Calculated properties

HSE06 predicts that NaAg2Mg2Ga3S8 (space group P2) has a volume of 22.4 Å³/atom.

r2SCAN gives Pt3Sn2 (space group Ibam) a volume of 19.0 Å³/atom.